According to transition-state theory on rev-vdW-DF2//r2SCAN+rVV10, H2 adsorbed on a full inhibitor layer of (dimethylamino)trimethylsilane (bound by SiMe3(NMe2) + H* → SiC3H9* + C2H7N; 2.8 per nm²) on a-SiO2 with a surface OH coverage of 4.1 per nm² (1.45 nm² cell) (remark: r2SCAN+rVV10 missed its lab check on layers' densities and losses; one patch of a glass that a learned potential made; the slab has a lower form) has a log10 of the rate constant of molecular desorption in s⁻¹ (150 °C) of 11.9, a log10 of the rate constant of molecular desorption in s⁻¹ (250 °C) of 11.8, a log10 of the rate constant of molecular desorption in s⁻¹ (350 °C) of 11.7 and a log10 of the rate constant of molecular desorption in s⁻¹ (450 °C) of 11.6.
At the transition-state theory on optB88-vdW//r2SCAN+rVV10 level, (1-ethyl-1,4-cyclohexadiene)(ethylbenzene)ruthenium adsorbed on a full inhibitor layer of 3-hexyne (bound by hexyne → C6H9* + ½ H2; 3.2 per nm²), less one molecule per cell, on bare Ru(0001) (1.57 nm² cell) (remark: not checked against measurements; with estimated vibrations) shows a log10 of the rate constant of molecular desorption in s⁻¹ (150 °C) of 10.2, a log10 of the rate constant of molecular desorption in s⁻¹ (250 °C) of 11.9 and a log10 of the rate constant of molecular desorption in s⁻¹ (350 °C) of 13.1.
According to transition-state theory on r2SCAN+rVV10, tetrakis(dimethylamido)molybdenum adsorbed on a full inhibitor layer of bis(dimethylamino)dimethylsilane (bound by SiMe2(NMe2)2 → SiC4H12N* + C2H6N*; 1.3 per nm²) on bare W(110) (1.48 nm² cell) (remark: not checked against measurements; with estimated vibrations) has a log10 of the rate constant of molecular desorption in s⁻¹ (150 °C) of 12.0.
According to transition-state theory on optB88-vdW//r2SCAN+rVV10, Mo(C6H6)2 adsorbed on a full inhibitor layer of butanethiol (bound by BuSH → C4H9S* + ½ H2; 5.6 per nm²) on clean TiN(100) (1.78 nm² cell) (remark: not checked against measurements; a structure isn't fully relaxed; its electronic state is in doubt; the reference layer relaxed to a lower form; with estimated vibrations) has a log10 of the rate constant of molecular desorption in s⁻¹ (150 °C) of 12.3.